First-principles data

| compound | symmetry | case | method | remark | result | expt. |
|---|---|---|---|---|---|---|
| Pd3B2 | R-3c | - | r²SCAN | - | near-Fermi-level density of states (DOS, window half-width ≈ 0.4 eV) 0.179 states/eV per atom; G_VRH 60.07 GPa; Young's modulus (Voigt–Reuss–Hill average) 163.2 GPa; elastic stiffness constant C11 262.1 GPa; elastic stiffness constant C12 134.7 GPa; elastic stiffness constant C13 179.3 GPa | - |
| CaMgNi2In4 | Amm2, no. 38 | barium replacing calcium, substitution level 1/4 | r2SCAN+rVV10 | - | near-Fermi-level density of states (DOS, window half-width ≈ 0.4 eV) 0.394 states/eV per atom | - |
| BaCa2Mg | P4/mmm, no. 123 | copper replacing magnesium, substitution level 1/8 | WC | - | near-Fermi-level density of states (DOS, window half-width ≈ 0.4 eV) 1.149 states/eV per atom | - |
| LaAuAl | Imm2, no. 44 | neutral lanthanum-on-gold antisite defect, supercell size: 24 atoms | HSE | - | near-Fermi-level density of states (DOS, window half-width ≈ 0.4 eV) 0.560 states/eV per atom | - |
| Y2Ru3PtSi4 | P-4m2, no. 115 | neutral ruthenium monovacancy (site 1 of 3), supercell size: 30 atoms | r²SCAN | - | near-Fermi-level density of states (DOS, window half-width ≈ 0.4 eV) 0.435 states/eV per atom | - |
| SrYPb6 | Fm-3m, no. 225 | - | MS1 | doubtful | near-Fermi-level density of states (DOS, window half-width ≈ 0.4 eV) 0.430 states/eV per atom | - |
| Fe2O3 | R-3c, no. 167 | beryllium replacing iron, 12.5% Be-doped | TM | - | near-Fermi-level density of states (DOS, window half-width ≈ 0.4 eV) 0.463 states/eV per atom; spin polarization ratio near the Fermi energy -70.46 %; total spin magnetic moment of the cell 12 Bohr magnetons; highest spin moment of any atom 3.781 Bohr magnetons | - |
| Ba3RuCu2O9 | P-3m1, no. 164 | - | BEEF-vdW | - | near-Fermi-level density of states (DOS, window half-width ≈ 0.4 eV) 0.495 states/eV per atom; spin polarization ratio near the Fermi energy 37.38 %; highest spin moment of any atom 0.824 Bohr magnetons | - |
| Si2GeSn | R-3m, no. 166 | antimony replacing silicon (next to 3 Ge and 1 Sn), substitution level 1/16 | r²SCAN | - | near-Fermi-level density of states (DOS, window half-width ≈ 0.4 eV) 0.162 states/eV per atom | - |
| WP2 | Cmc21 | Mn substituting for W, 1 in 12 | HSE | - | near-Fermi-level density of states (DOS, window half-width ≈ 0.4 eV) 0.123 states/eV per atom; spin polarization ratio near the Fermi energy -8.83 %; total spin magnetic moment of the cell 1.153 Bohr magnetons; highest spin moment of any atom 2.100 Bohr magnetons | - |
| TaW3S2Se6 | P-6m2, no. 187 | antimony replacing selenium (site 1 of 3), substitution level 1/18 | GFN1-xTB (tight binding) | - | near-Fermi-level density of states (DOS, window half-width ≈ 0.4 eV) 0.239 states/eV per atom | - |
| Ti5Ge3 | P-31m | Ga substituting for Ge, 1 in 18 | vdW-DF3-opt1 | - | near-Fermi-level density of states (DOS, window half-width ≈ 0.4 eV) 0.771 states/eV per atom | - |
| CoFe | P-6m2, no. 187 | - | BEEF-vdW | - | near-Fermi-level density of states (DOS, window half-width ≈ 0.4 eV) 1.297 states/eV per atom; spin polarization ratio near the Fermi energy -62.74 %; highest spin moment of any atom 2.509 Bohr magnetons | CoFe (Pm-3m): ordered moment 2.9 μB (for Fe, ordered alloy, neutron diffraction and magnetometer) |
| Fe3CoPtNi3 | Fmmm, no. 69 | copper replacing nickel (site 1 of 3), 16.7% Cu-doped | MS1 | - | near-Fermi-level density of states (DOS, window half-width ≈ 0.4 eV) 0.622 states/eV per atom; spin polarization ratio near the Fermi energy -50.57 %; highest spin moment of any atom 3.018 Bohr magnetons | - |
| WMoSiGe3 | Cm, no. 8 | neutral germanium monovacancy (next to 3 Ge, 3 Mo, 2 Si and 2 W), supercell size: 36 atoms | HSE | - | near-Fermi-level density of states (DOS, window half-width ≈ 0.4 eV) 0.297 states/eV per atom | - |
| TiV2NbO8 | Pm, no. 6 | sulfur replacing oxygen (site 4 of 8), substitution level 1/16 | r²SCAN | - | near-Fermi-level density of states (DOS, window half-width ≈ 0.4 eV) 0.212 states/eV per atom; spin polarization ratio near the Fermi energy 39.05 %; total spin magnetic moment of the cell 5.955 Bohr magnetons; highest spin moment of any atom 1.239 Bohr magnetons | - |
| Mn12SiGe3 | Pm-3m, no. 221 | - | GGA-PBEsol | doubtful | near-Fermi-level density of states (DOS, window half-width ≈ 0.4 eV) 0.845 states/eV per atom; spin polarization ratio near the Fermi energy 73.84 %; G_VRH 95.09 GPa; Young's modulus (Voigt–Reuss–Hill average) 249.4 GPa; maximum zone-centre vibrational frequency of the computational cell 355.5 1/cm; highest spin moment of any atom 2.557 Bohr magnetons | - |
| LaCoNiGa5 | Imm2, no. 44 | - | WC | - | near-Fermi-level density of states (DOS, window half-width ≈ 0.4 eV) 0.426 states/eV per atom | - |
| Sc4SbTe4 | C2/m | neutral Te vacancy (5-fold site), 27-atom cell | MVS | - | near-Fermi-level density of states (DOS, window half-width ≈ 0.4 eV) 0.449 states/eV per atom | - |
| Sc8Hf2Zr | P-1 | - | GGA-PBEsol | - | near-Fermi-level density of states (DOS, window half-width ≈ 0.4 eV) 1.503 states/eV per atom | - |
| AgAl5 | P3m1, no. 156 | cadmium replacing aluminum (site 6 of 10), substitution level 1/40 | SCAN+rVV10 | - | near-Fermi-level density of states (DOS, window half-width ≈ 0.4 eV) 0.353 states/eV per atom | - |
| La5CoIn | P4/mmm, no. 123 | - | WC | - | near-Fermi-level density of states (DOS, window half-width ≈ 0.4 eV) 1.208 states/eV per atom | - |
| Ir3Ni3GeSi5 | Pmm2, no. 25 | - | SCAN+rVV10 | - | near-Fermi-level density of states (DOS, window half-width ≈ 0.4 eV) 0.291 states/eV per atom | - |
| Nb8V | I4/mmm, no. 139 | - | HSE | - | near-Fermi-level density of states (DOS, window half-width ≈ 0.4 eV) 1.170 states/eV per atom | - |